Calculated properties

Within r2SCAN with HSE06 band edges, the Pt_i defect in zinc-blende Ge0.5Si0.5 (at the chemical-potential limit giving the lowest formation energy, Δμ(Pt) = -1.38 eV (elemental reference)) (remark: a lower state may be missing; the defect may not keep this charge in a larger cell; not checked against measurements) is found to have a formation energy at the VBM for charge state +2 of 3.00 eV, a formation energy at the VBM for charge state +1 of 2.90 eV, a formation energy at the VBM for charge state -1 of 4.26 eV and a formation energy at the VBM for charge state -2 of 5.91 eV.